Computed values

CoNiAg14 in Cmmm
functional: HSE06
calculated E_gap: 0.00 eV

cubic Mg₆MnO₈ in Fm3̄m, #225, +1% strain along [001], no Poisson relaxation
functional: LDA
calculated E_gap: 1.99 eV

Sn3Si6C in Imm2
functional: r²SCAN
longest Sn bond length in the first coordination shell: 2.565 Å

orthorhombic Cu₂MgCl₄ in Aem2, #39, external pressure of 1 GPa
functional: r²SCAN
remark: doubtful: this method may have relaxed the cell to another structure than the given one
calculated E_gap: 1.74 eV

Cs2RhBr5 in P4/mmm, on the lattice of Cs2RhCl5
functional: HSE06
remark: doubtful
calculated E_gap: 0.83 eV

tetragonal Nb₂Co₂SiGe in P4̄m2, #115, +2.4% strain along [001], no Poisson relaxation
functional: PBEsol
calculated E_gap: 0.91 eV

orthorhombic TaP in Cmcm, #63, under biaxial strain of -1% in the (001) plane
functional: r²SCAN
longest P bond length in the first coordination shell: 2.771 Å
strain perpendicular to the (001) plane: 0.243 %

CdMg4S3Te2 in Imm2
functional: optB88-vdW
average volume per atom: 27.9 Å^3/atom